Calculated properties

At the rev-vdW-DF2 level, Ru(acac)2(CO)2 adsorbed on Ru(10-15) precovered with 4.1 CH3 per nm² (1.69 nm² cell, acac: acetylacetonate) (remark: this method missed its lab check on clean surfaces) shows an adsorption energy E_ads (negative = bound) of -2.61 eV. At the binary-encounter-Bethe (BEB) theory on G0W0 levels//ωB97X-D3(BJ) level, gaseous SbH2(OiPr) (name: dihydrido(isopropoxo)antimony) (remark: not checked against measurements) shows a total electron-impact ionization cross section at 10 eV of 0.0298 Å², a total electron-impact ionization cross section at 12 eV of 0.705 Å², a total electron-impact ionization cross section at 15 eV of 2.52 Å², a total electron-impact ionization cross section at 20 eV of 6.22 Å², a total electron-impact ionization cross section at 30 eV of 11.4 Å² and a total electron-impact ionization cross section at 50 eV of 15.3 Å². According to ωB97X-D3(BJ), the formation of PtH(PH2)Cl2(CO)2 from PtCl2(CO)2 and PH3 by gas-phase oxidative addition has a P···H distance for the cleaved bond in the product of 2.60 Å, a P-H Mayer BO (cleaved bond, product) of 0.07, a r_Pt–P (new bond, product geometry) of 2.35 Å, a Mayer bond order (MBO) of the newly formed Pt–P bond in the product of 0.91, a r_Pt–H (new bond, product geometry) of 1.54 Å and a Mayer bond order (MBO) of the newly formed Pt–H bond in the product of 0.83. At the HSE06 level, a germanium-vacancy complex in cubic diamond (carbon) (+1 charge state, S = 1/2, approximate C2h symmetry) shows a total spin population on the C atoms of 1.01 electrons and a total spin population on the Ge atoms of -0.01 electrons. At the LAK on r2SCAN geometries level, an O atom (bonded to 1 In, 1 Ga and 2 Zn; to 1 In, 1 Ga and 1 Zn without the defect; 3.44 Å from the defect) at interstitial H (charge -1; as a hydroxyl; nearest metals Ga at 2.4 Å, In at 2.5 Å, Ga at 2.7 Å, Zn at 2.7 Å and In at 2.7 Å) in amorphous multicomponent oxide with In, Ga and Zn cations in a mole ratio of 2:1:1 (remark: such values missed their lab check; a learned potential made the glass; metals trap two of the electrons, and in HSE06 such forms are almost never as stable as charge +1; includes a lasting rearrangement of the glass) shows a C_Q (e²qQ/h) of ¹⁷O of 3.31 MHz. At the rev-vdW-DF2 level, the decomposition of surface-bound (CH3)2NNH2 to surface-bound CH3N(CH2)NH2 and H on Ir(111) with 2.9 coadsorbed CH2CHCH2 per nm² (simulation cell of 1.03 nm² in the surface plane) (remark: the layer rearranges into a higher form than its reference, and a lower one may exist) shows a length of the breaking C-H bond in the transition state of 1.53 Å, an imaginary frequency of the transition state (magnitude, rigid slab) of 811 cm-1, a net atomic Bader charges summed over the adsorbate in the transition state of 0.29 e and a ZPE correction to the forward barrier of -0.16 eV. According to r2SCAN, the (010) face of zirconium disilicide (ZrSi2) (No. 63) (C49 structure, axes c < a < b, 22.3 Å slab, relaxed in the 1×1 cell, a cut that shares one atomic plane's atoms between the two sides, with Si outermost on both sides) has a work function φ of 4.55 eV. Experimentally, ZrSi2 (Cmcm) has a work function of 3.8 eV (298 K). According to r2SCAN+rVV10 on rev-vdW-DF2 geometries, an ordered monolayer of the amine C18H39N (R-NH2 → RNH2*, R = octadecyl) on bare Al(111) substrate (packing density 3.63 molecules/nm², 1 per supercell) (remark: this kind of calculation missed its lab check; such changes were mostly too negative; a thicker slab binds a little more weakly) has a ΔWF upon coating of -2.50 eV.